First-principles data

Ta,N-codoped t-Hf0.5Zr0.5O2 (P42/nmc) with 6.25% Ta on the cation sublattice and 3.12% N on the anion sublattice, stress-free, one quasi-random Hf15Zr15Ta2O62N2 cell by DFT-LDA (remark: not checked against measurements) → shortest edge of the pseudocubic cell 5.015 Å, middle edge of the pseudocubic cell 5.017 Å, longest edge of the pseudocubic cell 5.113 Å
antipolar o-HfO2 (Pbca) with C substituted at 6.25% of the cation sites, stress-free, one quasi-random Hf30C2O64 cell by DFT-LDA (remark: not checked against measurements) → shortest edge of the pseudocubic cell 4.964 Å, middle edge of the pseudocubic cell 5.010 Å, longest edge of the pseudocubic cell 5.164 Å